B2 Zr1 [P6/mmm], tin impurity atoms dissolved, rich limits set by the pure elements or spontaneous vacancies, ignoring other compounds
functional: r²SCAN
remark: this method missed its lab check; may not be converged with the cell's size; this route is in doubt
Zr-rich equilibrium activation enthalpy of diffusion via V_Zr, with its most stable site as the zero of energy: 11.17 eV
equilibrium activation energy Q for diffusion via Zr vacancies in the B-rich limit, measured from its lowest-energy site: 6.58 eV